DFT results

crystal	symmetry	case	theory	result
ZrVSi₂O₇	C2	at 300 K	r2SCAN+U	median free path (heat carriers) 53 nm; median speed (heat carriers) 3.7 km/s; median lifetime (heat carriers) 11 ps
TeO₂	P1̄	-	r2SCAN	strongest infrared line 239 cm-1; strongest infrared line's intensity 384 km/mol; total infrared intensity 3063 km/mol; highest polar longitudinal frequency 756 cm-1
Cs2Na2IrO4	C2/m	-	r2SCAN	net moment 0.0 μB per atom
BaAg2GeS4	I222	-	HSE06	electronic permittivity 5.52; refractive index 2.35; birefringence 0.167; reflectance below the gap 0.162; electronic polarisability 27.4 Å³ per formula unit